First-principles data

compound; symmetry; functional; result; lab value
MgFeTeO₆; No. 149; r2SCAN+U; "highest phonon frequency ω_max 748 cm-1; highest LO phonon frequency at Γ 746 cm-1; first moment of the normalized phonon density of states 398 cm-1; ΘD from the first moment of the phonon DOS 763 K; largest frequency gap in the phonon band structure 22 cm-1; zero-point vibrational energy (ZPVE) 74.0 meV/atom"; -
ScCo; No. 221; r2SCAN; "highest phonon frequency ω_max 314 cm-1; first moment of the normalized phonon density of states 193 cm-1; ΘD from the first moment of the phonon DOS 370 K; largest frequency gap in the phonon band structure 0 cm-1; zero-point vibrational energy (ZPVE) 35.9 meV/atom; specific isochoric heat capacity cv at T = 298 K 0.445 J/(g K)"; Debye temperature = 446 K (CsCl type, calorimetric, extrapolated to 0 K)
RbSr(CO₃)F; No. 187; r2SCAN; "highest phonon frequency ω_max 1522 cm-1; highest LO phonon frequency at Γ 1522 cm-1; first moment of the normalized phonon density of states 406 cm-1; ΘD from the first moment of the phonon DOS 778 K; largest frequency gap in the phonon band structure 363 cm-1; zero-point vibrational energy (ZPVE) 75.5 meV/atom"; -
C₄H₄CoN₂O₆V₂; No. 15; r2SCAN+rVV10; "highest phonon frequency ω_max 3213 cm-1; first moment of the normalized phonon density of states 801 cm-1; ΘD from the first moment of the phonon DOS 1537 K; largest frequency gap in the phonon band structure 1576 cm-1; zero-point vibrational energy (ZPVE) 149.0 meV/atom; specific isochoric heat capacity cv at T = 298 K 0.736 J/(g K)"; -